Simulation summary

Fe3Nb4 [P6/mmm]
functional: r2SCAN with spin-orbit coupling, self-consistent
self-consistent anisotropy constant K in r2SCAN: -1.557 MJ/m³
self-consistent anisotropy energy per magnetic atom in r2SCAN: -0.344 meV